When the tantalum palladium carbide Ta₂Pd₂C in P-3m1 (non-spin-polarized) is calculated with DFT (r2SCAN), the theoretical density is 13.35 g cm⁻³, the cohesion energy is 6.74 eV/atom and the electronic DOS g(E_F) is 0.512 per eV per atom.